DFT results

| Compound | Symmetry | experimental value | Method | Result |
|---|---|---|---|---|
| MgCdI$_{4}$ | Cm, #8 | - | r2SCAN+rVV10 | density 4.17 g/cm³; energy above competing phases 53 meV/atom; cohesive energy 2.41 eV/atom |
| CsNaCd$_{3}$S$_{4}$ | R3m, #160 | - | r²SCAN | net magnetic moment 0.00 μB per atom |
| Ag2PdCl6 | Pnnm | - | r²SCAN | density 4.29 g/cm³; energy above competing phases -26 meV/atom; cohesive energy 2.59 eV/atom |
| Rb$_{2}$Ge$_{2}$O$_{3}$ | R$\bar{3}$m, #166 | - | HSE06 | calculated least direct gap 2.03 eV |
| BaHfLi2O8Si2 | P312, no. 149 | - | HSE06 | net magnetic moment 0.00 μB per atom |
| V2Si | Pnma | V2Si (phase not stated): density = 5.48 g/cm³ (288 to 298 K) | r²SCAN | density 5.47 g/cm³; cohesive energy 5.21 eV/atom; states at Fermi level 0.44 per eV per atom |
| WMo2Te6 | Cm | - | r2SCAN+D4 | volume 26.1 Å³ per atom |
| Rb$_{2}$Zr(BO$_{3}$)$_{2}$ | R$\bar{3}$m, #166 | - | r2SCAN+rVV10 | formation energy -2.87 eV per atom |
| CdBr2 | Pnnm | CdBr2 (R-3m): band gap = 4.47 eV | HSE06 | calculated least direct gap 3.13 eV |
| alpha-strontium manganite | P6$_{3}$/mmc, #194 | - | GGA-PBE | formation energy -2.30 eV per atom |
| Sr$_{3}$SiO$_{3}$ | I$\bar{4}$2m, #121 | - | DD-r2SCANH with spin-orbit coupling | excess of the least direct gap over the band gap by DD-r2SCANH 0.00 eV |
| TiW$_{4}$ | I4/mmm, #139 | - | GGA-PBE | formation energy -0.06 eV per atom |
| CsClF$_{2}$ | I4/mcm, #140 | - | r²SCAN | net magnetic moment 0.00 μB per atom |
| CaNi$_{2}$RhB$_{2}$ | P6/mmm, #191 | - | r²SCAN | net magnetic moment 0.00 μB per atom |
| potassium hexachloromanganate(IV) (K$_{2}$MnCl$_{6}$) | Fm$\bar{3}$m, #225 | - | r2SCAN+U | formation energy -1.62 eV per atom |
| alpha-gallium germanium telluride | - | - | HSE06 | calculated least direct gap 0.87 eV |
| CsTlWO$_{4}$ | P3m1, #156 | - | HSEsol | net magnetic moment 0.00 μB per atom |
| CuBeN | I4/mmm, #139 | - | HSE06 | volume 9.8 Å³ per atom |
| lithium periodate (LiIO$_{4}$) | P2/c, #13 | - | r²SCAN | formation energy -0.73 eV per atom |
| BaRu2O6 | P-31m | - | r²SCAN | net magnetic moment 0.67 μB per atom |
| MnNiCuGe | F$\bar{4}$3m, #216 | - | r²SCAN | formation energy -0.15 eV per atom |
| UAu$_{2}$Be$_{2}$ | Fmmm, #69 | - | GGA-PBE | volume 16.9 Å³ per atom |
| Li$_{4}$RuO$_{5}$ | I4/m, #87 | - | r²SCAN | density 4.12 g/cm³; cohesive energy 4.41 eV/atom |
| ScFe$_{4}$Al$_{8}$ | I4/mmm, #139 | - | GGA-PBE | formation energy -0.42 eV per atom |